Computed values

rhombohedral AuPd3Sb8 in R-3
functional: PET-OMAD-S (machine-learned potential)
heat of formation: -0.3 eV/atom